Computed values

Q: What does LAK on r2SCAN geometries give for an O atom (bonded to 1 In and 3 Zn; 3.37 Å from the defect) at an O vacancy (charge 0; the missing O was bonded to 4 In; nearest metals In at 1.7 Å, In at 1.8 Å, In at 2.5 Å, Zn at 2.9 Å and In at 2.9 Å) in a-InZnO (In:Zn = 1:2) (remark: such values missed their lab check; a learned potential made the glass; includes a lasting rearrangement of the glass)?
A: The quadrupole coupling C_Q of ¹⁷O is 3.51 MHz.

Task: estimate the HSE06 on r2SCAN geometries result for an O atom (bonded to 2 In and 1 Ga; 3.28 Å from the defect) at an O vacancy holding two H (charge 0; as two H on metals; the missing O was bonded to 2 Ga and 1 Zn; nearest metals Zn at 1.8 Å, Ga at 2.0 Å, Ga at 2.2 Å, In at 3.6 Å and Zn at 3.7 Å) in amorphous InGaZnO4 (cooled at 270 K/ps) (remark: such values missed their lab check; a learned potential made the glass; includes a lasting rearrangement of the glass).
Answer: quadrupole coupling C_Q of ¹⁷O 4.21 MHz

Task: estimate the LAK on r2SCAN geometries result for an O atom (bonded to 3 In and 1 Zn at 2.04 to 2.11 Å) in amorphous mixed oxide of indium, gallium and zinc in the atomic proportions 2:1:1 (defect-free, quenched sample 7) (remark: such values missed their lab check; a learned potential made the glass).
Answer: quadrupole coupling C_Q of ¹⁷O -2.92 MHz

Task: estimate the HSE06 on r2SCAN geometries result for an O atom (bonded to 3 Ga; 2.82 Å from the defect) at an O vacancy holding two H (charge 0; as two H on metals; the missing O was bonded to 2 In and 1 Ga; nearest metals Ga at 1.9 Å, In at 2.1 Å, In at 2.2 Å, Ga at 3.6 Å and In at 3.7 Å) in a-InGaO (In:Ga = 1:1) (remark: such values missed their lab check; a learned potential made the glass).
Answer: quadrupole coupling C_Q of ¹⁷O 6.57 MHz

Task: estimate the r2SCAN result for an O atom (bonded to 1 In and 3 Zn; to 1 In and 2 Zn without the defect; 3.61 Å from the defect) at interstitial H (charge -1; as a hydroxyl; nearest metals Zn at 2.4 Å, Zn at 2.5 Å, In at 2.6 Å, Zn at 2.7 Å and In at 2.9 Å) in a-InZnO (In:Zn = 1:5) (remark: such values missed their lab check; a learned potential made the glass; it may ionize in a larger cell; metals trap two of the electrons, and in HSE06 such forms are almost never as stable as charge +1).
Answer: quadrupole coupling C_Q of ¹⁷O 4.14 MHz and field-gradient asymmetry η 0.26

Q: What does HSE06 on r2SCAN geometries give for an O atom (bonded to 1 In, 1 Ga and 1 Zn; 2.51 Å from the defect) at interstitial H (charge +1; as a hydroxyl; nearest metals Zn at 2.3 Å, In at 2.5 Å, Zn at 2.6 Å, In at 2.6 Å and In at 2.8 Å) in amorphous mixed oxide of indium, gallium and zinc in the atomic proportions 2:2:1 (remark: such values missed their lab check; a learned potential made the glass)?
A: The quadrupole coupling C_Q of ¹⁷O is 5.62 MHz.

Task: estimate the r2SCAN result for an O atom (bonded to 3 In; 3.17 Å from the defect) at an O vacancy (charge 0; the missing O was bonded to 2 In and 2 Zn; nearest metals Zn at 1.8 Å, In at 1.9 Å, Zn at 2.2 Å, In at 2.5 Å and In at 2.9 Å) in amorphous mixed oxide of indium, gallium and zinc in the atomic proportions 2:1:2 (remark: such values missed their lab check; a learned potential made the glass; it may ionize in a larger cell).
Answer: quadrupole coupling C_Q of ¹⁷O 4.70 MHz and field-gradient asymmetry η 0.24

Q: What does LAK on r2SCAN geometries give for an O atom (bonded to 2 In, 1 Ga and 1 Zn; 2.97 Å from the defect) at an O vacancy (charge 0; the missing O was bonded to 1 In, 1 Ga and 2 Zn; nearest metals In at 1.5 Å, Zn at 2.2 Å, Zn at 2.3 Å, Ga at 2.7 Å and Zn at 3.5 Å) in amorphous mixed oxide of indium, gallium and zinc in the atomic proportions 1:1:2 (remark: such values missed their lab check; a learned potential made the glass)?
A: The quadrupole coupling C_Q of ¹⁷O is -3.84 MHz.

Q: What does r2SCAN with semicore states give for an O atom (bonded to 3 In at 2.06 to 2.25 Å) in amorphous In-Ga-Zn oxide (In:Ga:Zn = 4:2:3) (defect-free, quenched sample 5) (remark: such values missed their lab check; a learned potential made the glass)?
A: The quadrupole coupling C_Q of ¹⁷O is -3.19 MHz.

Q: What does HSE06 on r2SCAN geometries give for an O atom (of a hydroxyl; neighbours Zn at 1.95 Å (which has 4 O), Zn at 1.95 Å (4 O), Zn at 2.35 Å (4 O); H at 0.970 Å; 0.97 Å from the defect) at interstitial H (charge +1; as a hydroxyl; nearest metals Zn at 2.3 Å, Zn at 2.4 Å, Zn at 2.5 Å, Zn at 2.8 Å and Zn at 3.2 Å) in a-GaZnO (Ga:Zn = 1:1) (remark: such values missed their lab check; a learned potential made the glass)?
A: The quadrupole coupling C_Q of ¹⁷O is -6.50 MHz and the field-gradient asymmetry η is 0.62.

Q: What does LAK on r2SCAN geometries give for an O atom (bonded to 1 In and 3 Zn at 1.98 to 2.09 Å) in amorphous mixed oxide of indium, gallium and zinc in the atomic proportions 5:1:6 (defect-free, quenched sample 3) (remark: such values missed their lab check; a learned potential made the glass; the sign means little, as η is near 1)?
A: The quadrupole coupling C_Q of ¹⁷O is -2.14 MHz.

Q: What does LAK on r2SCAN geometries give for an O atom (bonded to 4 In; 3.02 Å from the defect) at an O vacancy (charge +2; the missing O was bonded to 2 In and 1 Zn; nearest metals Zn at 2.2 Å, In at 2.3 Å, In at 2.7 Å, Zn at 3.2 Å and In at 3.3 Å) in amorphous mixed oxide of indium, gallium and zinc in the atomic proportions 5:1:3 (remark: such values missed their lab check; a learned potential made the glass)?
A: The quadrupole coupling C_Q of ¹⁷O is -2.96 MHz.

Q: What does r2SCAN give for an O atom (bonded to 4 In and 1 Zn at 2.09 to 2.51 Å) in a-InZnO (In:Zn = 2:1) (defect-free, quenched sample 1) (remark: such values missed their lab check; a learned potential made the glass)?
A: The quadrupole coupling C_Q of ¹⁷O is 1.63 MHz and the field-gradient asymmetry η is 0.80.

Task: estimate the HSE06 on r2SCAN geometries result for an O atom (neighbours Ga at 1.92 Å (which has 6 O), Zn at 1.95 Å (4 O), In at 2.04 Å (6 O); 3.36 Å from the defect) at an O vacancy holding two H (charge 0; as two H on metals; the missing O was bonded to 3 In and 1 Zn; nearest metals In at 2.1 Å, In at 2.1 Å, In at 2.1 Å, In at 3.3 Å and In at 3.8 Å) in amorphous mixed oxide of indium, gallium and zinc in the atomic proportions 4:1:1 (remark: such values missed their lab check; a learned potential made the glass; includes a lasting rearrangement of the glass; the sign means little, as η is near 1).
Answer: quadrupole coupling C_Q of ¹⁷O 4.59 MHz and field-gradient asymmetry η 0.96

Q: What does r2SCAN give for an O atom (bonded to 4 In; 2.78 Å from the defect) at interstitial H (charge +1; as a hydroxyl; nearest metals In at 2.5 Å, In at 2.6 Å, In at 2.7 Å, In at 2.7 Å and In at 2.7 Å) in In2O3 in the amorphous state (remark: such values missed their lab check; a learned potential made the glass)?
A: The quadrupole coupling C_Q of ¹⁷O is -2.73 MHz and the field-gradient asymmetry η is 0.71.

Task: estimate the HSE06 on r2SCAN geometries result for an O atom (bonded to 1 In, 1 Ga and 2 Zn; 3.06 Å from the defect) at interstitial H (charge +1; as a hydroxyl; nearest metals Zn at 2.2 Å, Ga at 2.5 Å, Ga at 2.8 Å, Zn at 2.8 Å and In at 3.0 Å) in amorphous mixed oxide of indium, gallium and zinc in the atomic proportions 3:1:2 (remark: such values missed their lab check; a learned potential made the glass).
Answer: quadrupole coupling C_Q of ¹⁷O 2.60 MHz